| Formula | System | Functional | Remark | A$_{iso}$(²⁹Si) [MHz] | ²⁹Si dipolar hyperfine coupling T (A∥ = a$_{iso}$ + 2T) [MHz] |
|---|---|---|---|---|---|
| c-Si | (Zn$_\text{Si}$–Sn$_\text{Si}$) defect complex, charge -1, spin 1/2, about C3v symmetry, nucleus: Si with 4 Si at 2.35 to 2.36 Å, 5.89 Å from the atom with the most spin, mean of 3 alike | hybrid DFT (HSE06) | the isotropic part lacks core polarization | -19.2 | -3.92 |